Computed values

Task: estimate the DFT-r2SCAN result for orthorhombic Ge3SiW2 (#38).
Answer: electronic DOS in a window of about ±0.2 eV centered on the Fermi energy 0.161 states/eV per atom, polarization-averaged intraband plasma energy 2.551 eV and product of resistivity and electron mean free path, averaged over directions 53.13 10⁻¹⁶ Ω m²

Q: What does DFT-r2SCAN give for monoclinic CdSSeZn (#6)?
A: The static εr is 9.4.

Task: estimate the DFT-PBEsol result for Mo2Ru3Al (P4/mmm) (remark: without LO-TO splitting).
Answer: highest Γ-point phonon frequency 338 1/cm

Q: What does DFT-r2SCAN give for trigonal C6HfNb3Ta2 (#156) (on the lattice of Ta2Nb3VC6)?
A: The basal-plane resistivity due to electron-phonon scattering at 300 K is 21.92 μΩ cm, the phonon-limited resistivity along the c axis at 300 K is 25.13 μΩ cm, the dimensionless electron–phonon coupling λel-ph is 0.730 and the electron mean free path at 300 K is 4.476 nm.